First-principles data

Within DFT (PBEsol), Pd incorporated on the Ni sublattice in AlNi$_{2}$V (space group P4/mmm) (site fraction 1/16) is found to have a substitution energy E$_{sub}$ of -0.07 eV.
Within hybrid DFT (HSE06), Ru substituting for Sr in scheelite-type SrMoO4 (space group I41/a) (1 in 4) is found to have a substitution energy E$_{sub}$ of 8.05 eV.
Within DFT (PBEsol), N incorporated on the O sublattice in La$_{2}$CaO$_{4}$ (space group Fd-3m) (site fraction 1/32) is found to have a substitution energy E$_{sub}$ of 5.62 eV.
Within r2SCAN+rVV10, Pt incorporated on the Ag sublattice (site 1 of 2) in HgAg$_{2}$GeTe$_{4}$ (space group I-4) (site fraction 1/8) is found to have a substitution energy E$_{sub}$ of 0.54 eV.
Within r2SCAN+SOC, Sr incorporated on the Y sublattice in InPdPtY (space group P6$_{3}$mc) (site fraction 1/8) (remark: doubtful: it includes the strain energy of another functional's geometry) is found to have a substitution energy E$_{sub}$ of 1.33 eV.
Within AM05, Ti substituting for Y in LaY2Ni4Zn2 (space group C2/m) (1 in 8) (remark: doubtful: it includes the strain energy of another functional's geometry) is found to have a substitution energy E$_{sub}$ of 0.87 eV.
Within DFT (r2SCAN), Ga incorporated on the Si sublattice (site 5 of 5) in ordered Si$_{0.5}$Ge$_{0.1}$Sn$_{0.4}$ (space group C2) (site fraction 1/15) is found to have a substitution energy E$_{sub}$ of -0.07 eV.
Mo substituting for Ti in Ti6Al2O (space group Fm-3m) (1 in 24) was studied in r2SCAN+SOC (remark: doubtful: it includes the strain energy of another functional's geometry), where its substitution energy E$_{sub}$ equals 0.65 eV.
Within DFT (r2SCAN), In substituting for Sn (4-fold site) in Sr2Zn4GaSn3 (space group P-4m2) (1 in 12) is found to have a substitution energy E$_{sub}$ of 0.03 eV.
Within DFT (PBEsol), Li incorporated on the Cu sublattice (4-fold site) in Al$_{4}$Cu$_{3}$PdLa$_{2}$ (space group C222) (site fraction 1/9) is found to have a substitution energy E$_{sub}$ of 0.39 eV.
N incorporated on the C sublattice in H-phase AlTi$_{2}$C (site fraction 1/8) was studied in hybrid DFT (HSE06), where its substitution energy E$_{sub}$ equals -1.88 eV.
Within DFT (r2SCAN), Cd incorporated on the Hg sublattice in HgAg$_{2}$GeSe$_{2}$Te$_{2}$ (space group C2) (site fraction 1/4) is found to have a substitution energy E$_{sub}$ of -0.80 eV.
Ir incorporated on the Rh sublattice (next to 8 Rh and 4 V) in GaRh$_{6}$V (space group P4/mmm) (site fraction 1/24) was studied in r2SCAN+rVV10, where its substitution energy E$_{sub}$ equals -0.16 eV.
Within DFT (PBEsol), Zr incorporated on the Co sublattice in cobalt distannide (space group I4/mcm) (site fraction 1/8) is found to have a substitution energy E$_{sub}$ of -0.01 eV.
K incorporated on the La sublattice (next to 6 La and 6 Sc) in ScLa$_{2}$ (space group R32) (site fraction 1/16) was studied in hybrid DFT (HSE06), where its substitution energy E$_{sub}$ equals 1.62 eV.
Within hybrid DFT (HSE06), Cr substituting for V in Sc2VNi9 (space group P4/mmm) (1 in 4) is found to have a substitution energy E$_{sub}$ of 2.75 eV.